DFT results

When the reaction Ru(chd)(CO)3* → Ru(cyclo[CH2CHCHCHCHCH])(CO)3* + H* on Ru(0001) precovered with 10.1 H per nm² (1.59 nm² cell, chd: 1,3-cyclohexadiene) is calculated with r²SCAN+rVV10//rev-vdW-DF2 (remark: the same calculation in rev-vdW-DF2 missed its lab check on clean surfaces' barriers; the search may have missed a lower arrangement of the layer), the energy barrier for the surface reaction from the adsorbed initial state is 0.89 eV, the saddle-point energy with respect to the gaseous reactant is -2.84 eV and the transition-state destabilization relative to the clean surface, both energies referenced to the gas (positive = less stable) is 1.03 eV. When CHCCH* → CHCC* + H* on Mo(111) is calculated with r²SCAN+rVV10//rev-vdW-DF2 (remark: the same calculation in rev-vdW-DF2 missed its lab check), the energy barrier for the surface reaction from the adsorbed initial state is 0.63 eV.